GGA-PBEsol predicts that Ti₃TaCo₄Si₄ (#25) has an enthalpy of formation of -0.5 eV per atom.

GGA-PBEsol gives GaAl₂P₃ (#156) (-0.8% axial strain in the [0001] direction) (remark: without LO-TO splitting) a top zone-centre optical mode of 446 cm⁻¹.

GGA-PBEsol predicts that TiWCo₉Cu (#160) has an enthalpy of formation of 0.0 eV per atom.

GGA-PBEsol predicts that TiCu₃ (#221) (cell parameters taken from TiPd₃) (remark: doubtful) has a stiffness matrix element C11 of 87.72 GPa.